single Mo adatom on a coherently strained Rh bilayer on a substrate of Ir(111); transition-state theory on r²SCAN+rVV10 with PBEsol's prefactor (remark: not checked against measurements; the slab's magnetism may be an artefact; the added element's arrangement is assumed); single-path hopping rate in the most favorable direction at 25 °C 8100 s⁻¹; single-path hopping rate in the most favorable direction at 100 °C 440000 s⁻¹; single-path hopping rate in the most favorable direction at 250 °C 4.2e+07 s⁻¹; single-path hopping rate in the most favorable direction at 400 °C 5.2e+08 s⁻¹
single Cu adatom on Cu(111) at an S coverage of 0.25 ML; transition-state theory on PBEsol with r²SCAN+rVV10's prefactor (remark: not checked against measurements; the added element's arrangement is assumed); single-path hopping rate in the most favorable direction at 25 °C 11000 s⁻¹; single-path hopping rate in the most favorable direction at 100 °C 630000 s⁻¹; single-path hopping rate in the most favorable direction at 250 °C 6.7e+07 s⁻¹; single-path hopping rate in the most favorable direction at 400 °C 8.9e+08 s⁻¹
single iron atom on the (111) face of silver; transition-state theory on RPBE with r²SCAN+rVV10's prefactor (remark: the same calculation in r2SCAN+rVV10 missed its lab check on barriers; only a scale, as the barrier is under 3 kT); single-path hopping rate in the most favorable direction at 25 °C 1.3e+11 s⁻¹; single-path hopping rate in the most favorable direction at 100 °C 2.3e+11 s⁻¹; single-path hopping rate in the most favorable direction at 250 °C 4.3e+11 s⁻¹; single-path hopping rate in the most favorable direction at 400 °C 6.2e+11 s⁻¹
isolated Rh adatom on H-covered Ru(0001) (1 ML H, fcc sites); transition-state theory on RPBE (remark: the same calculation in r2SCAN+rVV10 missed its lab check on barriers; it has partly or wholly broken a bond of the surface; the prefactor is assumed, and may be tenfold off); single-path hopping rate in the most favorable direction at 25 °C 650000 s⁻¹; single-path hopping rate in the most favorable direction at 100 °C 2.1e+07 s⁻¹; single-path hopping rate in the most favorable direction at 250 °C 1.1e+09 s⁻¹; single-path hopping rate in the most favorable direction at 400 °C 1.1e+10 s⁻¹
single Co_ad on clean NiSi(010) (standard Pnma setting, b shorter than a and c); transition-state theory on rev-vdW-DF2 with r²SCAN+rVV10's prefactor (remark: the same calculation in r2SCAN+rVV10 missed its lab check on barriers; functionals disagree on its spin; the thin slab distorts; the surface is metastable, as it has a lower form); single-path hopping rate in the most favorable direction at 25 °C 9.3e-13 s⁻¹; single-path hopping rate in the most favorable direction at 100 °C 9.6e-08 s⁻¹; single-path hopping rate in the most favorable direction at 250 °C 0.050 s⁻¹; single-path hopping rate in the most favorable direction at 400 °C 74 s⁻¹
isolated Ir atom on Cl–Si(111) with one Cl bonded to every outermost Si atom; transition-state theory on r²SCAN+rVV10 (remark: this method missed its lab check on barriers; it lies within the top layers, so is no ordinary adatom; the saddle lies beneath the surface; may depend on the cell and k-mesh); single-path hopping rate in the most favorable direction at 25 °C 640000 s⁻¹; single-path hopping rate in the most favorable direction at 100 °C 1.3e+07 s⁻¹; single-path hopping rate in the most favorable direction at 250 °C 4.1e+08 s⁻¹; single-path hopping rate in the most favorable direction at 400 °C 2.8e+09 s⁻¹
single adatom of Cu on the Mo(110) substrate capped with one pseudomorphic Ta layer; transition-state theory on PBEsol with r²SCAN+rVV10's prefactor (remark: not checked against measurements; the added element's arrangement is assumed); single-path hopping rate in the most favorable direction at 25 °C 1.1e+07 s⁻¹; single-path hopping rate in the most favorable direction at 100 °C 1.1e+08 s⁻¹; single-path hopping rate in the most favorable direction at 250 °C 1.6e+09 s⁻¹; single-path hopping rate in the most favorable direction at 400 °C 7.1e+09 s⁻¹
isolated Nb adatom on graphene; transition-state theory on PBEsol (remark: the same calculation in r2SCAN+rVV10 missed its lab check on barriers; assumes that the spin changes freely along the path; functionals disagree on its spin; the prefactor is assumed, and may be tenfold off); single-path hopping rate in the most favorable direction at 25 °C 740 s⁻¹; single-path hopping rate in the most favorable direction at 100 °C 92000 s⁻¹; single-path hopping rate in the most favorable direction at 250 °C 2.4e+07 s⁻¹; single-path hopping rate in the most favorable direction at 400 °C 5.7e+08 s⁻¹
single tantalum atom on the (111) face of aluminum; transition-state theory on RPBE (remark: the same calculation in r2SCAN+rVV10 missed its lab check on barriers; the prefactor is assumed, and may be tenfold off); single-path hopping rate in the most favorable direction at 25 °C 1e+10 s⁻¹; single-path hopping rate in the most favorable direction at 100 °C 4.7e+10 s⁻¹; single-path hopping rate in the most favorable direction at 250 °C 2.9e+11 s⁻¹
W/α-Al$_2$O$_3$(0001) (single adatom, clean surface); transition-state theory on r²SCAN+rVV10 (remark: this method missed its lab check on barriers; assumes that the spin changes freely along the path); single-path hopping rate in the most favorable direction at 25 °C 0.0075 s⁻¹; single-path hopping rate in the most favorable direction at 100 °C 7.2 s⁻¹; single-path hopping rate in the most favorable direction at 250 °C 18000 s⁻¹; single-path hopping rate in the most favorable direction at 400 °C 1.4e+06 s⁻¹
single iridium atom on the (100) face of tungsten; transition-state theory on RPBE with r²SCAN+rVV10's prefactor (remark: the same calculation in r2SCAN+rVV10 missed its lab check on barriers); single-path hopping rate in the most favorable direction at 25 °C 4.4e-08 s⁻¹; single-path hopping rate in the most favorable direction at 100 °C 0.00039 s⁻¹; single-path hopping rate in the most favorable direction at 250 °C 12 s⁻¹; single-path hopping rate in the most favorable direction at 400 °C 3800 s⁻¹
single germanium atom on the (0001) face of cobalt; transition-state theory on r²SCAN+rVV10 with RPBE's prefactor (remark: this method missed its lab check on barriers); single-path hopping rate in the most favorable direction at 25 °C 1.1e+10 s⁻¹; single-path hopping rate in the most favorable direction at 100 °C 2.8e+10 s⁻¹
single Co adatom on bare α-quartz SiO2(0001), closed by siloxane bridges; transition-state theory on HSE06//r²SCAN+rVV10 with r²SCAN+rVV10's prefactor (remark: the same calculation in r2SCAN+rVV10 missed its lab check on barriers); single-path hopping rate in the most favorable direction at 25 °C 8.8e+10 s⁻¹
single adatom of Ru on Ta(110) with one quarter of its top-layer sites taken by Au; transition-state theory on PBEsol with r²SCAN+rVV10's prefactor (remark: not checked against measurements; the added element's arrangement is assumed); single-path hopping rate in the most favorable direction at 25 °C 6.2e-10 s⁻¹; single-path hopping rate in the most favorable direction at 100 °C 1.4e-05 s⁻¹; single-path hopping rate in the most favorable direction at 250 °C 1.2 s⁻¹; single-path hopping rate in the most favorable direction at 400 °C 670 s⁻¹
H_1 on monolayer WSe$_2$; transition-state theory on HSE06//r²SCAN+rVV10 with r²SCAN+rVV10's prefactor (remark: the same calculation in r2SCAN+rVV10 missed its lab check on barriers); single-path hopping rate in the most favorable direction at 25 °C 2.5e-10 s⁻¹; single-path hopping rate in the most favorable direction at 100 °C 9.6e-06 s⁻¹; single-path hopping rate in the most favorable direction at 250 °C 1.7 s⁻¹; single-path hopping rate in the most favorable direction at 400 °C 1500 s⁻¹
single Cu atom adsorbed on the distorted bare (100) surface of cubic TaN; transition-state theory on rev-vdW-DF2 (remark: the same calculation in r2SCAN+rVV10 missed its lab check on barriers; the saddle is unconfirmed; a soft, vacancy-free slab, unlike the real crystal; only a scale, as the barrier is under 3 kT); single-path hopping rate in the most favorable direction at 100 °C 1e+11 s⁻¹; single-path hopping rate in the most favorable direction at 250 °C 2.2e+11 s⁻¹; single-path hopping rate in the most favorable direction at 400 °C 3.3e+11 s⁻¹
adsorbed Ti monomer on ML 1T-HfS$_2$; transition-state theory on PBEsol with r²SCAN+rVV10's prefactor (remark: the same calculation in r2SCAN+rVV10 missed its lab check on barriers); single-path hopping rate in the most favorable direction at 25 °C 2.9e-09 s⁻¹; single-path hopping rate in the most favorable direction at 100 °C 5.7e-05 s⁻¹; single-path hopping rate in the most favorable direction at 250 °C 4.5 s⁻¹; single-path hopping rate in the most favorable direction at 400 °C 2300 s⁻¹
a single Mo adatom on V(110); transition-state theory on PBEsol (remark: the same calculation in r2SCAN+rVV10 missed its lab check on barriers); single-path hopping rate in the most favorable direction at 25 °C 1.8e+08 s⁻¹; single-path hopping rate in the most favorable direction at 100 °C 1.1e+09 s⁻¹; single-path hopping rate in the most favorable direction at 250 °C 9.5e+09 s⁻¹; single-path hopping rate in the most favorable direction at 400 °C 3.1e+10 s⁻¹
a single Ga adatom on bare GaN(10-10); transition-state theory on HSE06//r²SCAN+rVV10 with r²SCAN+rVV10's prefactor (remark: the same calculation in r2SCAN+rVV10 missed its lab check on barriers; the prefactor is assumed, and may be tenfold off); single-path hopping rate in the most favorable direction at 25 °C 23000 s⁻¹; single-path hopping rate in the most favorable direction at 100 °C 1e+06 s⁻¹; single-path hopping rate in the most favorable direction at 250 °C 7.8e+07 s⁻¹; single-path hopping rate in the most favorable direction at 400 °C 8.6e+08 s⁻¹
single Ni adatom on Ni(111) at −1.5% biaxial strain; transition-state theory on r²SCAN+rVV10 with RPBE's prefactor (remark: not checked against measurements; only a scale, as the barrier is under 3 kT); single-path hopping rate in the most favorable direction at 100 °C 1.2e+11 s⁻¹; single-path hopping rate in the most favorable direction at 250 °C 2.7e+11 s⁻¹; single-path hopping rate in the most favorable direction at 400 °C 4.4e+11 s⁻¹
single Au atom adsorbed on clean TiN(111) with Ti as the outermost layer; transition-state theory on rev-vdW-DF2 (remark: the same calculation in r2SCAN+rVV10 missed its lab check on barriers; the program warned about an electronic state); single-path hopping rate in the most favorable direction at 25 °C 4.3e+09 s⁻¹; single-path hopping rate in the most favorable direction at 100 °C 1.3e+10 s⁻¹; single-path hopping rate in the most favorable direction at 250 °C 4.5e+10 s⁻¹
lone Rh ad-atom directly on MgO(100), with no layer in between; transition-state theory on rev-vdW-DF2 with r²SCAN+rVV10's prefactor (remark: the same calculation in r2SCAN+rVV10 missed its lab check on barriers); single-path hopping rate in the most favorable direction at 25 °C 3.7e+09 s⁻¹; single-path hopping rate in the most favorable direction at 100 °C 1.1e+10 s⁻¹; single-path hopping rate in the most favorable direction at 250 °C 3.7e+10 s⁻¹
single cobalt atom on the (111) face of rhodium; transition-state theory on RPBE with PBEsol's prefactor (remark: the same calculation in r2SCAN+rVV10 missed its lab check on barriers; only a scale, as the barrier is under 3 kT); single-path hopping rate in the most favorable direction at 400 °C 2e+11 s⁻¹